According to PBEsol+U, Ba2TiSnO6 in Amm2 (+0.8% uniaxial strain along [001]) has an energy relative to the unstrained cell of 0.560 meV/atom and a uniaxial stress, positive in tension of 1.587 GPa.